Calculated properties

When a Zn atom (bonded to 4 O; 2.63 Å from the defect) at interstitial H (charge -1; as a hydroxyl; nearest metals In at 2.6 Å, Zn at 2.6 Å, Ga at 2.7 Å, In at 2.7 Å and In at 2.7 Å) in amorphous InGaZnO4 is calculated with r2SCAN (remark: not checked against measurements; a learned potential made the glass; metals trap two of the electrons, and in HSE06 such forms are almost never as stable as charge +1; without the cell's charged background, about 0.2 eV higher per unit of positive charge; with the core hole its sign may differ), the initial-state contribution to the Zn 1s binding energy shift from the average over Zn atoms in the defect-free film is 0.43 eV and the initial-state chemical shift of the Zn 1s XPS binding energy from the same atom's defect-free value is 0.21 eV.
We ran r2SCAN+rVV10 on a Pca2_1 ZrO2 (111) slab in vacuum (5 cation layers) (in-plane lattice biaxially strained by -3%, c is the polar axis, negative face decorated with H⁺ and positive face with OH⁻, each at 1 per 43 Å²) (remark: not checked against measurements) and found that its mean metal–ligand bond distance ⟨d⟩ in metal layer 1 numbered from the positive polar face is 2.129 Å, its mean metal–ligand bond distance ⟨d⟩ in metal layer 2 numbered from the positive polar face is 2.127 Å, its mean metal–ligand bond distance ⟨d⟩ in metal layer 3 numbered from the positive polar face is 2.125 Å, its mean metal–ligand bond distance ⟨d⟩ in metal layer 4 numbered from the positive polar face is 2.124 Å and its mean metal–ligand bond distance ⟨d⟩ in metal layer 5 numbered from the positive polar face is 2.106 Å.
When the reaction MoOF4 → MoOF3* + F* at a full inhibitor layer of bis(dimethylamino)dimethylsilane (bound by SiMe2(NMe2)2 + H* → SiC4H12N* + C2H7N; 2.1 per nm²) on non-crystalline SiO2 with 4.1 surface OH groups per square nanometer (in-plane cell area 1.45 nm²) is calculated with rev-vdW-DF2//r2SCAN+rVV10 (remark: not checked against measurements; from a constrained structure, not a true saddle; one patch of a glass that a learned potential made; the slab has a lower form), the ΔE_TS (vs. separated reactants) is 0.86 eV, the barrier height measured from the adsorbed state is 1.77 eV and the increase in TS energy caused by the inhibitor, relative to the uninhibited surface, each at its best site is 0.92 eV.
When the etch step (*Ge)(*GeH)2GeH + H2O(g) → (*Ge)(*GeH)GeH(OH) + *GeH2 (H2O breaking the Ge-Ge chain bond) on Ge(110), with one H on each top Ge atom (1.36 nm² cell) is calculated with HSE06-D3(BJ)//r2SCAN+rVV10 (remark: not checked against measurements), the ΔE_ads prior to reaction (< 0 when bound) is -0.13 eV and the ΔE (separated reactants → product) is 1.04 eV.
When nitrogen at the arsenic position (N(As)) in zinc-blende gallium(III) arsenide (space group F-43m) (defect charge of 0) is calculated with r2SCAN (remark: such values missed their lab check, which had only other elements; one k-point can split like atoms by about 0.3 eV), the Ga 2p ΔBE (initial state, defective minus perfect crystal, 4-atom average at 2.1 Å from the defect center) is 0.45 eV and the Ga 2p ΔBE (initial state, defective minus perfect crystal, 4-atom average at 4.7 Å from the defect center) is -0.08 eV.
We ran r2SCAN + transition-state theory with r2SCAN vibrations on titanium trialuminide (space group I4/mmm) (D0_22 phase at stoichiometry) (remark: this method missed its lab check on diffusion in compounds; a lower path may exist) and found that its activation energy for net-transport (non-tracer) diffusion of Al along the c axis at 300 °C is 3.73 eV, its base-10 logarithm of the net-transport diffusion coefficient of aluminum along [001], as distinct from its tracer value, in cm²/s at 100 °C is -50.5, its base-10 logarithm of the net-transport diffusion coefficient of aluminum along [001], as distinct from its tracer value, in cm²/s at 300 °C is -33.0, its base-10 logarithm of the net-transport diffusion coefficient of aluminum along [001], as distinct from its tracer value, in cm²/s at 400 °C is -28.1, its frequency factor D_0 for net transport of aluminum along c, as distinct from tracer diffusion is 0.6 cm²/s and its c-axis diffusion activation volume of Al for net transport, not tracer diffusion is 1.06 atomic volumes.
In the lab, Mo (bcc, Im-3m) shows a work function of 4.4 eV (polycrystal). We ran RPBE on rescaled PBEsol geometries on the molybdenum (523) surface (space group Im-3m) (stepped surface with (211) terraces, unreconstructed) (remark: not checked against measurements) and found that its electron work function is 3.97 eV.
When the reaction SiH4(g) → SiH3* + H* (dissociative adsorption; SiH3 goes to the Ge atom and H to the Ga atom) at the two atoms of one dimer (bare Ge and bare Ga) on clean Ge(001)-2×1 (2.56 nm² cell) is calculated with r2SCAN+rVV10, the TS distance between the Si and Ge atoms that become bonded is 2.76 Å, the TS distance between the H and Ga atoms that become bonded is 1.66 Å, the d(Si–H) at the TS (bond cleaved) is 1.75 Å and the lower bound on the size of the imaginary frequency along the reaction coordinate at the TS is 315 cm-1.
When the gas-phase reaction W(NMe2)6 → W(NMe2)5 + NMe2 is calculated with a collision-limit estimate on ωB97M(2)//PBE0-D3(BJ) (remark: not checked against measurements), the maximum possible log10 k∞ at 200 °C, k∞ in s⁻¹ is -6.9, the maximum possible log10 k∞ at 300 °C, k∞ in s⁻¹ is -1.9 and the maximum possible log10 k∞ at 400 °C, k∞ in s⁻¹ is 1.6.
We ran RPBE ΔSCF on r2SCAN+rVV10 geometries on a surface Ru atom (bonded to H, 6 Al and 4 Ru, and to C and N of the adsorbate; 0.2 Å above the adsorbate-free surface's top heavy atom) beside reacted Ta(NMe2)5 (split into C8H24N4Ta (on Al and Ru), C2H5N (on Al and Ru) and H (on Ru)) on bare RuAl(110) (coverage 1.00 per nm²) (remark: its lab check passed, but had no case like this; other products may be lower) and found that its Ru 3d5/2 binding energy shift relative to the substrate peak is 0.90 eV.
We ran r2SCAN+rVV10 on wurtzite AlN co-doped with B (16.7% of cation sites) and Gd (16.7% of cation sites) (cell and ions relaxed to zero stress, single Al32B8Gd8N48 SQS cell) and found that its effective CN of Al is 3.9, its average first-shell bond length of Al is 1.898 Å, its effective CN of B is 3.0, its average first-shell bond length of B is 1.515 Å, its effective CN of Gd is 4.3 and its average first-shell bond length of Gd is 2.272 Å.
We ran ωB97M-V//ωB97X-D3(BJ) on the gas-phase dissociative electron attachment e⁻ + MoPhCl5 → MoPhCl4⁻ + Cl (remark: not checked against measurements; far from the other functionals) and found that its thermochemical threshold at 0 K is -2.99 eV.